Computed values

crystal & symmetry & method & remark & energy of mixing from TiNiGa and TiNiIn in the P-62m structure [meV/atom] \\
\hline
Ti3Ni3InGa2 & Amm2, no. 38 & LDA & doubtful: it includes the strain energy of another functional's geometry & 3.493 \\